First-principles data

Compound & Case & Theory & Remark & Shortest Zn-Mo distance from the solute [Å] & Shortest Zn-O distance from the solute [Å] & Bader charge of the Zn solute [e] & Voronoi volume of the Zn solute [Å³] \\
\hline
Zn at the Mo(110)/α-quartz SiO$_2$(0001) coincidence interface with O-terminated SiO$_2$ & optimal segregation site, A = 1.19 nm² per solute, coincidence lattice of 17:6 surface meshes, azimuthal rotation 4.7°, SiO$_2$ strained by -0.9% and -4.3% & r2SCAN & an idealized interface, with no sites tried inside the SiO2; the partner has distorted & 2.57 & 3.25 & -0.10 & 16.8 \\